First-principles data

Ca3Au8Si3 [P-1], neutral Si-site vacancy (VSi) (5-fold site), 28-atom supercell, elemental reference states / vdW-DF-C09 (remark: doubtful: it includes the strain energy of another functional's geometry) / defect formation energy: 1.15 eV
Ti2Pt3Ni3 [Pmmm], neutral Ti antisite on the Pt site (TiPt) (next to 6 Ni, 2 Pt and 4 Ti), 32-atom supercell, elemental reference states / vdW-DF2 (remark: doubtful: it includes the strain energy of another functional's geometry) / defect formation energy: 1.16 eV